Simulation summary

Q: What does PBEsol on HSE06 geometries give for Rh substituting for Ga (RhGa) in monoclinic Ga2O3 (charge +2, spin 1, on the Ga site with 6 O at a mean 2.00 Å, about Cs symmetry, nucleus: Ga with 4 O at 1.81 to 1.91 Å, 3.41 Å from the atom with the most spin, mean of 2 alike) (remark: the isotropic part lacks core polarization)?
A: The ⁶⁹Ga isotropic hyperfine coupling is -12.0 MHz and the dipolar hyperfine coupling T(⁶⁹Ga) (A∥ = A_iso + 2T) is 0.91 MHz.

Task: estimate the r2SCAN+rVV10 result for a gain peak (mostly the antisymmetric C-H stretch of CH3 bonded to In) in the infrared difference spectrum (after less before, reacting groups only, field normal to the surface, 20 cm-1 line width) of the step O-SiMe3* + InMe3 → O-InMe2* + SiMe4 (earlier: SiMe3(NMe2) binds at O-H and loses NMe2 as HNMe2) on hydroxylated α-cristobalite SiO2(101) (single silanols, 4.9 OH/nm²) (A_cell = 1.6 nm²) (remark: such values missed their lab check in r2SCAN+rVV10; the product may have lower forms).
Answer: vibrational frequency in the harmonic approximation 3128 1/cm

Task: estimate the RPBE on r2SCAN geometries result for Pd on Nb's site in amorphous NbN (mean over sites) (remark: not checked against measurements; a learned potential made the glass; some hops end in hardly any well; only 2 sites gave a value; sites were chosen for an easy hop of the host's atom).
Answer: activation barrier for a jump into an adjacent vacant Nb site 0.10 eV

Task: estimate the HSE06 result for Rh on Ga's site in InGaZnO4 (P2/m) (Ga and Zn ordered in rows, charge 0, spin 1, about Cs symmetry, nucleus: Rh with 5 O at 2.01 to 2.05 Å, part of the defect and with the most spin).
Answer: integrated spin magnetization in the atom's Voronoi volume 1.477 electrons, l = 0 projected spin population in the atom's PAW sphere 0.002 electrons, site-projected net spin of p character (PAW sphere) 0.031 electrons, atomic d spin population ρ_d (PAW sphere) 1.369 electrons and f-orbital spin population in the atom's PAW sphere 0.001 electrons

Q: What does harmonic transition-state theory on r2SCAN+rVV10//rev-vdW-DF2 give for the reaction SiH2Cl2* → SiHCl2* + H* on Si-terminated IrSi(011) (axes b < a < c) precovered with 5.1 F per nm² (1.57 nm² cell) (remark: the same calculation in rev-vdW-DF2 missed its lab check on clean surfaces' barriers; any barrier to entering the layer is left out)?
A: The log10 of the reactive sticking coefficient at 300 °C, neglecting site blocking by the layer is 0.0.

Q: What does DD-RSH-CAM give for interstitial Ar (Ar_i) in WO3 (P2_1/c) (remark: this charge state isn't settled)?
A: The minimum Ar–O interatomic distance in charge state +1 is 2.46 angstrom, the minimum Ar–O interatomic distance in charge state 0 is 2.60 angstrom and the minimum Ar–O interatomic distance in charge state -2 is 2.62 angstrom.

Q: What does DD-r2SCAN give for a F–Ge defect pair (FO–GeY) in cubic Y2O3 (Ia-3) (ground-state structure at each charge state q) (remark: the supercell may bias an open shell's anisotropy; not checked against measurements)?
A: The minimum dE_f/dε over defect orientations for biaxial tensile strain in the (001) plane, q = -1, E_F at the VBM is -95 meV/%, the max. slope of formation energy vs. (001) biaxial tensile strain across orientational variants of the defect, q = -1, E_F = VBM is -38 meV/%, the minimum ∂E_form/∂ε over orientations, uniaxial tension along [110] with lateral relaxation, charge state -1, Fermi level at E_v is -61 meV/% and the maximum strain derivative of the defect formation energy over orientations, uniaxial tension along [110], charge state -1, Fermi level at the VBM is 22 meV/%.

Q: What does HSE06 give for Au substituting for Zn (AuZn) in ZnSe (ground-state structure at each charge state q) (remark: not checked against measurements)?
A: The thermodynamic transition level ε(0/-1) relative to the valence band maximum at a hydrostatic volumetric strain of -1.5% is 0.711 eV, the thermodynamic transition level ε(0/-1) relative to the valence band maximum at a hydrostatic volumetric strain of +1.5% is 0.706 eV, the charge transition level ε(0/-1) relative to the VBM at -2% biaxial strain in the (001) plane, most favorable defect orientation is 0.710 eV, the charge transition level ε(0/-1) relative to the VBM at +2% biaxial strain in the (001) plane, most favorable defect orientation is 0.716 eV, the (0/-1) charge transition level above the VBM at -1% strain under uniaxial stress along [110], most favorable defect orientation is 0.688 eV and the (0/-1) charge transition level above the VBM at +1% strain under uniaxial stress along [110], most favorable defect orientation is 0.712 eV.

Task: estimate the ωB97M-V/SMD//B3LYP-D4 result for Hf–O bond cleavage by F⁻ in the hafnium silicate cluster model HfF3-OSi(OH)3 in aqueous solution (extra explicit waters: 3, etchant: 1 M, path: new group binds to the metal first) (remark: this method missed its lab check; the change with temperature is unreliable; the metal has fewer neighbors than in many solids, so may react far more easily than its film; the metal may hold too few waters; ωB97M-V's barriers on metals are below measured ones; forms with a further bridge, which can be much lower, were left out).
Answer: activation free energy at 80 °C (largest rise from the reactants or any earlier minimum) 53.0 kJ/mol and log10 of the per-bond transition state theory rate in s⁻¹ at 80 °C in 1 M etchant 5.0

Task: estimate the r2SCAN on HSE06 geometries result for a Mg–vacancy defect pair (MgZr–VO) in monoclinic ZrO2 (charge -1, spin 1/2, on the O site with 3 Zr at a mean 2.09 Å, about C1 symmetry, nucleus: O with 4 Zr at 2.12 to 2.27 Å, 4.95 Å from the atom with the most spin).
Answer: integrated spin magnetization in the atom's Voronoi volume 0.009 electrons

Task: estimate the PBEsol result for the band of the bend of GeH bonded to Ge and two Si (2 modes per cell) at the reacting site before the step Br* + H* → HBr(g) (at the two atoms of one dimer (Ge-Br and Ge-H)) on otherwise H-passivated Si(001)-(2×1) surface (A_cell = 2.4 nm²) (remark: not checked against measurements).
Answer: IR intensity per cell with the field normal to the surface 0.0 km/mol

Q: What does PBEsol on HSE06 geometries give for a C–Ti defect pair (CO–TiHf) in ordered Hf0.5Zr0.5O2 (Pc) (polar orthorhombic phase, Hf and Zr in alternate (001) planes, charge +1, spin 1/2, on the O site with 2 Hf and 1 Zr at a mean 2.11 Å, about C1 symmetry, nucleus: O with 2 Zr at 2.00 to 2.08 Å and 1 Ti at 2.33 Å, 2.64 Å from the atom with the most spin) (remark: this charge is never the stable one)?
A: The isotropic hyperfine parameter a for ¹⁷O is -11.3 MHz, the anisotropic ¹⁷O hyperfine coupling constant b (A∥ = a + 2b) is -4.32 MHz and the integrated spin magnetization in the atom's Voronoi volume is 0.032 electrons.

Task: estimate the rev-vdW-DF2 result for the reaction cyclo[C(CHCH3)CHCHCHCH]* → cyclo[C(CHCH2)CHCHCHCH]* + H* on Al-terminated NiAl(100) (remark: the barrier may be too low, as DFT didn't follow the whole path).
Answer: C–H distance in the transition state, breaking bond 1.73 angstrom, rigid-slab imaginary frequency at the first-order saddle point, given as a positive number 452 1/cm, net adsorbate charge at the transition state from Bader analysis -2.73 e and change in forward activation energy on including zero-point energy -0.17 eV

Q: What does harmonic transition-state theory on RPBE//rev-vdW-DF2 give for hydrogen transfer to the surface (SiH3Cl* → SiH2Cl* + H*) on Si-terminated C54-TiSi2(111) with an initial Br adatom density of 8.8 nm⁻² (lateral cell area: 1.36 nm²) (remark: the layer has a lower arrangement that the search missed; the barrier may be too high, as the path starts above the reactants' lowest state; the surface itself rearranges; counts from the reactant's rearranged layer; the top may be too high, as its layer is in a higher form than the reactant's; the search may have missed a lower arrangement of the layer; may include a further rebuilding of the surface; the layer is metastable)?
A: The log10 of the reactive sticking coefficient at 300 °C, neglecting site blocking by the layer is -29.4.

Task: estimate the binary-encounter-Bethe (BEB) theory on G0W0 levels//ωB97X-D3(BJ) result for gaseous InMe2(OMe) (name: methoxodimethylindium) (remark: this method missed its lab check).
Answer: maximum total electron-impact ionization cross section 16.2 Å²

Task: estimate the r2SCAN on HSE06 geometries result for a Ca–Mg defect pair (CaAl–MgAl) in AlN (charge -1, spin 1/2, about Cs symmetry, nucleus: Al with 4 N at 1.89 Å, 4.15 Å from the atom with the most spin, mean of 2 alike).
Answer: ²⁷Al C_Q 0.94 MHz and integrated spin magnetization in the atom's Voronoi volume 0.000 electrons

Q: What does ωB97M-V//ωB97X-D3(BJ) give for the reactant complex of the gas-phase ligand exchange Ti(N(CH3)2)2Cl2 + Al(CH3)3 → Ti(N(CH3)2)(CH3)Cl2 + Al(N(CH3)2)(CH3)2 (S = 0) (remark: not checked against measurements)?
A: The H − H(separated reactants) at 298 K is -71.3 kJ/mol.

Task: estimate the harmonic transition-state theory on rev-vdW-DF2 result for the reaction Ti(CH3)Cp2* → Ti(CH3)(Cp)* + (Cp)* on Si/Ti-terminated Ti5Si3(0001) (remark: this method missed its lab check on barriers; the program warned about an electronic state; an earlier saddle may be higher).
Answer: log10 of the backward rate constant in site⁻¹ s⁻¹ at 300 °C and unit coverages 4.4

Q: What does r²SCAN give for an H on metal at interstitial H (charge -1) in amorphous multicomponent oxide with In, Ga and Zn cations in a mole ratio of 1:4:1 (remark: such values missed their lab check, which had only other elements; a learned potential made the glass; some sites include a lasting rearrangement of the glass; most sites probably have a lower form)?
A: The avg. absolute ²H QCC (C_Q, 32 sites) is 0.067 MHz, the lower end of the range of ²H C_Q magnitudes at 32 sites is 0.030 MHz, the magnitude of the ²H NQCC C_Q, highest of 32 sites is 0.116 MHz, the SD (1σ) of abs(C_Q) for ²H over 32 sites is 0.021 MHz, the average of abs(C_Q) for hydrogen-2 over the 6 sites where it is bound to 1 Ga is 0.075 MHz and the average of abs(C_Q) for hydrogen-2 over the 7 sites where it is bound to 2 Ga is 0.089 MHz.

Task: estimate the ωB97M-V/C-PCM//B3LYP-D4 result for Si-C cleavage by HF(aq) in Si(CH2SiH3)F2-CH2SiH3 (cluster model for SiC or SiCO) (3 additional explicit H₂O, etchant at 1 mol L⁻¹, associative reaction path) (remark: this method missed its lab check).
Answer: Gibbs free energy of the product complex relative to the separated reactants at 25 °C -53.0 kJ/mol

Q: What does r2SCAN ΔSCF on r2SCAN+rVV10 geometries give for a surface Hf atom (bonded to 6 O, and to Cl of the adsorbate; 1.4 Å below the adsorbate-free surface's top heavy atom) beside intact adsorbed NbCl5 on amorphous HfO2 with 6.7 OH per nm² (coverage 0.84 per nm²) (remark: its lab check passed, but had no case like this; one small patch, and a learned potential made the glass; its calibration, in a metal, may not carry over; a bond of the surface opens; less sure for a transition metal in a compound)?
A: The Hf 4f7/2 binding energy (referenced to the vacuum level of the adsorbate-free surface, calibrated to one measured line) is 21.28 eV.

Task: estimate the r²SCAN result for a Ga atom (bonded to 4 O; 3.48 Å from the defect) at an O vacancy holding one H (charge -1; as H on metal; the missing O was bonded to 2 Ga and 1 Zn; nearest metals Ga at 1.4 Å, Ga at 2.0 Å, Zn at 2.0 Å, Ga at 3.3 Å and Ga at 3.5 Å) in Ga-Zn-O in the amorphous phase (Ga:Zn at. ratio 1:1) (remark: such values missed their lab check; a learned potential made the glass; metals trap two of the electrons; includes a lasting rearrangement of the glass).
Answer: ⁷¹Ga quadrupolar coupling constant C_Q -14.7 MHz and asymmetry parameter η of the electric field gradient tensor 0.47

Q: What does HSE06 on r2SCAN geometries give for an O atom (neighbours In at 2.10 Å (which has 5 O), In at 2.11 Å (5 O), In at 2.14 Å (5 O); 1.68 Å from the defect) at an O vacancy (charge +2; the missing O was bonded to 3 In and 1 Zn; nearest metals In at 2.2 Å, In at 2.3 Å, Zn at 2.7 Å, In at 2.7 Å and In at 3.4 Å) in amorphous In-Zn oxide (In:Zn = 5:1) (remark: such values missed their lab check; a learned potential made the glass)?
A: The ¹⁷O quadrupole coupling C_Q (eQV_zz/h) is 5.53 MHz and the asymmetry parameter η of the electric field gradient tensor is 0.17.

Q: What does r2SCAN on r2SCAN+rVV10 geometries give for one triplet O2 molecule in amorphous MgSiO3 (at one cell's lowest site, centred 2.25 Å from the nearest atom of the undisturbed glass, closest contact O to Mg 2.48 Å) (remark: not checked against measurements; a learned potential made the glass; the search can miss sites where the gas takes an electron or reacts)?
A: The incorporation energy E_inc (free-gas reference, negative means bound) is 0.57 eV.

Q: What does r2SCAN+rVV10 give for the reaction N-Zr(NEtMe)3* + NH3 + NH3 → N-Zr(NH2)(NEtMe)2* + HNEtMe + NH3 (co-reactant's ligand exchange; following N-H* + Zr(NEtMe)4 → N-Zr(NEtMe)3* + HNEtMe; the grafted Zr is bonded to one NH and one NH2 of the surface) on β-Si3N4(0001) surface with 6.0 NH2/nm² and 6.0 NH/nm² (lateral cell size 1.50 nm²) (remark: not checked against measurements)?
A: The reaction energy with reactants and products at infinite separation is 0.17 eV, the E_rxn at the preferred site among those considered (non-interacting reactants to non-interacting products) is -0.15 eV, the ΔE (separated reactants → adsorbed products, before desorption) is -0.40 eV and the product desorption energy, both gaseous products is 0.57 eV.

Task: estimate the rev-vdW-DF2 result for the band of the in-plane vibration of H bonded to three Mo (the lower in wavenumber of 2 such; one mode per cell) at the reacting site before the step C5H5* + H* → CpH (earlier: CpH dissociates at a bond to H) on uncovered (110) face of molybdenum (A_cell = 1.1 nm²) (remark: such values missed their lab check in r2SCAN+rVV10).
Answer: vibrational frequency in the harmonic approximation 736 1/cm

Q: What does RPBE give for diffusion of Ag along the Ru(0001)–TiN(111) coincidence boundary, TiN being Ti-terminated (coincidence-site match of 16:13 surface cells, θ = 13.9°, TiN strain 0.3%, 0.3%) (remark: the same calculation in r2SCAN missed its lab check; an idealized interface)?
A: The ΔE_seg (reference: most stable solute site in bulk Ru, negative = segregation favored) is -0.72 eV.

Task: estimate the transition-state theory with Eckart tunneling on PBE0-D3(BJ)//ωB97X-D3(BJ) result for the exchange reaction ReF6(g) + AlI3(g) → ReF5I(g) + AlFI2(g) (remark: not checked against measurements; overstated, as the saddle lies below the reactants; strong spin-orbit coupling is left out).
Answer: log10 k at 100 °C (high-pressure limit, k in cm³ molecule⁻¹ s⁻¹) -16.6, log10 k at 200 °C (high-pressure limit, k in cm³ molecule⁻¹ s⁻¹) -16.4, log10 k at 300 °C (high-pressure limit, k in cm³ molecule⁻¹ s⁻¹) -16.2 and log10 k at 400 °C (high-pressure limit, k in cm³ molecule⁻¹ s⁻¹) -16.1

Q: What does r²SCAN give for interstitial H (H_i) in 2H-MoS2 (P6_3/mmc) (spin magnetic moments of 1 and 0 μB in charge states 0 and -1, respectively)?
A: The mass-weighted displacement ΔQ between charge states 0 and -1 is 1.11 amu^½ Å and the maximum atomic displacement between charge states 0 and -1 is 0.21 angstrom.

Q: What does RPBE//rev-vdW-DF2 give for the reaction Al(C2H5)2(Cp)* → Al(C2H5)(Cp)* + C2H5* on Al/Ir-terminated IrAl(110) (remark: an adsorbate's ring lies on the surface, and has nearly left its metal)?
A: The forward activation barrier from the adsorbed reactant is 0.43 eV.

Task: estimate the ωB97X-D3(BJ) result for the gas-phase reaction MoCl5 + HBr → MoBrCl4 + HCl.
Answer: activation entropy at 298 K and 1 bar relative to the separated reactants on the doublet surface -153.9 J/(mol K) and zero-point energy of the doublet transition state relative to the separated reactants -2.3 kJ/mol

Q: What does LAK on r2SCAN geometries give for an O atom (bonded to 3 Ga; 2.90 Å from the defect) at an O vacancy (charge 0; the missing O was bonded to 4 Ga; nearest metals Ga at 1.5 Å, Ga at 2.0 Å, Ga at 2.3 Å, Ga at 2.4 Å and Ga at 3.3 Å) in amorphous In-Ga oxide (In:Ga = 1:5) (remark: such values missed their lab check; a learned potential made the glass)?
A: The ¹⁷O quadrupole coupling C_Q (eQV_zz/h) is 4.90 MHz.